When Ta$_2$VC (space group P6$_3$/mmc) is calculated with PBEsol+DMFT, the max. long-lived d moment (PM state) is 0.879 Bohr magnetons, the largest unscreened (instantaneous) d-shell local moment is 2.120 Bohr magnetons and the mass enhancement factor is 1.511.